DFT results

## CsSnI2Br (P4/mmm), +1.6% biaxial strain in the (001) plane
revPBE results
lowest ω_opt(Γ) (< 0 if imaginary): -63.45 cm^-1

## Ni4GaAl3 (P4/mmm)
DFT (PBEsol) results
average DOS within approximately ±0.2 eV of the Fermi level: 0.416 states/eV per atom

## Co3MnSiO7 (P6_3, no. 173)
r2SCAN meta-GGA results
largest local spin magnetic moment μ_spin: 2.730 μ_B

## Zn2NBr, nanosheet, both in-plane lattice constants changed by +1%
PET-OMat-S (machine-learned potential) results
energy relative to the unstrained structure: 1.954 meV atom⁻¹
average in-plane stress (tensile positive): 1.132 N/m

## KNb4O5F (P4/mmm)
SCAN results
remark: doubtful: it includes the strain energy of another functional's geometry
formation enthalpy: -2.61 eV/atom

## Ta2V3MoC6 (P3m1)
DFT (PBEsol) results
formation enthalpy: -0.45 eV/atom

## BaVF5 (Pmma)
PBE+U results
formation enthalpy: -3.68 eV/atom

## LuYNi4Si4 (C2/m, no. 12)
SevenNet-l3i5 (machine-learned potential) results
remark: without LO-TO splitting
top zone-centre optical mode: 409 cm^-1

## In8Te3Se2S3 (P4mm, no. 99)
SevenNet-0 (machine-learned potential) results
atomic volume: 27.4 A^3/atom

## La4B2N5 (C2/m, no. 12), under uniaxial strain of +1.6% in the [100] direction
DFT (PBEsol) results
atomic volume: 14.7 A^3/atom

## ordered WSe1.5Te0.5 (Pmc2_1, no. 26)
PBE+D3(BJ) results
atomic volume: 21.0 A^3/atom

## ordered Sc0.5In0.5N (Cm, no. 8)
DFT (PBE) results
remark: doubtful: it includes the strain energy of another functional's geometry
formation enthalpy: -0.75 eV/atom